Computed values

r2SCAN run on SrLaTc4Si4 (P4/mmm) finished: volume = 18.6 Å³/atom
r2SCAN run on δ-Pd2Al3 (P-3m1) finished: density = 6.13 g/cm³, energy above competing phases = -43 meV/atom, cohesive energy = 4.60 eV/atom, states at Fermi level = 0.22 per eV per atom; vs experimental value: density 6.132 g/cm³ (X-ray)
r2SCAN run on RbSbSe₂ (C2/c, monoclinic) finished: electronic permittivity by r2SCAN = 5.59
r2SCAN run on SrCaSb (I4/mmm, tetragonal) finished: volume = 34.6 Å³/atom
PBEsol run on MgPdZn (P4/nmm, tetragonal), wavelength: 800, thickness: 10 finished: yellowness b* = 10, chroma C* = 10, share of sunlight that a flat surface absorbs = 20 %, transmittance of daylight through a film 10 nm thick = 36 %, width of the hyperbolic range of photon energy = 0.00 eV, contrast of the reflectance between polarisations at 800 nm = 6 points
r2SCAN+rVV10 run on Cd₇Se₆Cl₂ (P4̄m2, tetragonal) finished: density = 5.27 g/cm³, energy above competing phases = 25 meV/atom, cohesive energy = 2.72 eV/atom
r2SCAN+rVV10 run on YGe₃ (Cmcm, orthorhombic) finished: volume = 20.8 Å³/atom
r2SCAN+rVV10 run on RbHgScSe3 (Cmcm) finished: density = 5.71 g/cm³, energy above competing phases = 40 meV/atom, cohesive energy = 3.61 eV/atom
HSE06 run on ordered CuBr₀.₅Cl₀.₅ (R3̄m, rhombohedral) finished: calculated band gap = 2.05 eV
r2SCAN+rVV10 run on CaZnF₄ (I4₁/a, tetragonal) finished: net magnetic moment = 0.00 μB/atom
r2SCAN+D4 run on Ho3O4Cl (R-3m) finished: density = 8.11 g/cm³
PBEsol run on ScHfN2 (R-3m) finished: logarithmic mean energy of the phonons that couple = 38.7 meV, London penetration depth without defects = 35 nm, coherence length without defects = 1136 nm, product of λ and the phonons' mean square energy = 952 meV²
HSE06 run on InMoO₄ (C2/m, monoclinic) finished: calculated band gap = 1.66 eV
r2SCAN+rVV10 run on Ca₃SnS₄ (R3m, rhombohedral) finished: hole mass in the heaviest direction = 0.05 mₑ, electrons' least distance to the next band, among the states near their edge = 0.00 eV, distance from the electrons' edge to the other spin's = 0.00 eV, distance from the holes' edge to the other spin's = 0.00 eV, greatest mass of either carrier in any direction = 0.29 mₑ
r2SCAN run on Heusler LaAu₂In (Fm3̄m, cubic) finished: volume = 23.3 Å³/atom
HSE06+D3, of the electrons alone, at long wavelengths run on ScZr2O5Br (P21/m) finished: refractive index = 2.059, birefringence = 0.097